First-principles data

PBEsol predicts that the solute Au on the (0001) surface of Ru [P63/mmc] (unreconstructed, with the B step (close-packed, with a triangular microfacet), on the vicinal (01-19) surface with terraces 10.5 Å wide on average, between A and B steps in turn, one Au per 8.1 Å of step, with Au in place of a top-layer Ru atom at the step's foot) has a vertical position with respect to the bulk-terminated step edge (positive upward) of -1.96 Å, a signed horizontal distance from the ideal, unrelaxed step edge (downhill positive) of 0.89 Å and a nearest Au–Ru separation of 2.65 Å.